- B5P2As2Sb (space group Imm2), substitutional Hg on the B site (Hg_B) (next to 2 As and 2 Sb), 1 out of 25: DFT-HSE06 theoretical maximum gap around the Fermi energy 0.469 eV, theoretical electronic gap between occupied and empty levels 0.000 eV
- CsO3Br (space group R3m), substitutional S on the Br site (S_Br), 1 out of 9: DFT-r2SCAN net spin magnetization integrated over the cell 1 μB, maximum atom-resolved spin moment 0.142 μB
- Sb2Se2Te (space group R3m), substitutional I on the Te site (I_Te), 1 out of 7: r²SCAN+D3(BJ)+SOC (remark: doubtful: it includes the strain energy of another functional's geometry) substitution energy E_sub 0.04 eV
- Ni5GeAs2 (space group Immm): DFT-PBEsol electronic density of states near the Fermi level (within about 0.2 eV) 0.682 states/eV per atom, arithmetic mean of the Voigt and Reuss shear moduli 60.82 GPa, modulus of elasticity (Hill average) 163.9 GPa, ν (Hill average) 0.348, longitudinal sound velocity v_l (polycrystalline) 5.504 km s⁻¹, isotropic aggregate V_S 2.660 km s⁻¹
- NaZnSeH (space group R-3m), Cd substituting for Zn, 1 in 8: SCAN0 theoretical maximum gap around the Fermi energy 4.222 eV, theoretical electronic gap between occupied and empty levels 4.222 eV
- RhCoZnGa (space group F-43m), substitutional In on the Ga site (In_Ga), 1 out of 8: r²SCAN+SOC electronic density of states near the Fermi level (within about 0.4 eV) 0.499 states/eV per atom
- Cd3Hg2Se4Te (space group P1), Ag substituting for Hg (next to 2 Se and 2 Te), 1 in 6: DFT-PBEsol substitution energy E_sub 0.71 eV
- MgY2GeO6 (space group R-3): DFT-HSE06 theoretical band gap 6.81 eV
- CoPdP (space group P4/nmm), substitutional Rh on the Co site (Rh_Co), 1 out of 8: AM05 electronic density of states near the Fermi level (within about 0.4 eV) 0.297 states/eV per atom
- NaFeAlH6 (space group P312), neutral missing Fe atom (v_Fe), supercell of 72 atoms: DFT-r2SCAN (remark: doubtful: the run may have ended in a false, metastable or unconverged electronic or spin state) net spin magnetization integrated over the cell 2 μB, maximum atom-resolved spin moment 0.365 μB
- BaIr (space group P63/mmc), (11-20)-oriented surface, d_slab = 10.9 Å: HSE12s electronic density of states near the Fermi level (within about 0.2 eV) 0.931 states/eV per atom
- TiVC (space group I41md), (110)-oriented surface, d_slab = 4.3 Å: DFT-PBEsol electron work function 4.09 eV
- tetragonal scheelite BiVO4: sX-LDA theoretical maximum gap around the Fermi energy 3.236 eV, theoretical electronic gap between occupied and empty levels 3.236 eV
- HfZr3CN3 (space group P4mm), neutral missing Zr atom (v_Zr) (next to 4 C and 2 N), supercell of 32 atoms: MS1 electronic density of states near the Fermi level (within about 0.4 eV) 0.210 states/eV per atom
- SrCaCoMoO6 (space group I-4): DFT (LDA) magnetic moment per atom 0.30 μ_B/atom
- ScZr2Ni2 (space group P4/mbm), (100)-oriented surface, d_slab = 7.3 Å: DFT-r2SCAN electron work function 3.81 eV
- Ir7Cu (space group Fm-3m): DFT-r2SCAN electronic density of states near the Fermi level (within about 0.4 eV) 1.144 states/eV per atom
- ScSbSe2Te (space group P1), substitutional As on the Te site (As_Te) (next to 2 Sb and 1 Sc), 1 out of 6: rMS-RPBEl (remark: doubtful: it includes the strain energy of another functional's geometry) substitution energy E_sub 0.98 eV
- Zr5Fe4Co (space group P4/mmm), (110)-oriented surface, d_slab = 8.9 Å: DFT-r2SCAN electronic density of states near the Fermi level (within about 0.2 eV) 0.916 states/eV per atom, spin polarization around the Fermi energy -31.39 %, maximum atom-resolved spin moment 2.523 μB
- CoNi2 (space group Immm), (001)-oriented surface, d_slab = 3.7 Å: DFT-HSE06 (remark: doubtful: the cells may be in different spin or electronic states, so their differences needn't come from the stated change) electronic density of states near the Fermi level (within about 0.2 eV) 0.305 states/eV per atom, spin polarization around the Fermi energy -25.19 %, maximum atom-resolved spin moment 2.151 μB
- GaB2 (space group P6/mmm): DFT-r2SCAN unit-cell edge length a 3.056 Å, lattice parameter c 3.479 Å, ρ_calc 5.392 g/cc, ⟨d_NN⟩ 2.002 Å, Ga–neighbour distance averaged over the 12 closest atoms 2.478 Å
- FeNiAs (space group P31m), neutral Fe vacancy, 27-atom cell: PBEsol+DMFT (remark: not the ground state) largest paramagnetic-state d-shell local moment at long times 2.042 μB, maximum equal-time d-shell moment 2.478 μB
- Mn2Rh3Ge (space group P-3m1): DFT-PBEsol frequency of the lowest Γ-point optical mode (negative values denote imaginary frequencies) 147.0 cm⁻¹
- SrMgZn2Ge2 (space group P-3m1): HISS electronic density of states near the Fermi level (within about 0.4 eV) 0.116 states/eV per atom